Calculated properties

Calculations on CoF2 (space group P42/mnm) with r2SCAN+U (on a learned potential's structures, which DFT didn't relax again where its forces were small, with any size correction from that potential's own relaxations) yield a 3D F vacancy migration barrier of 0.596 eV.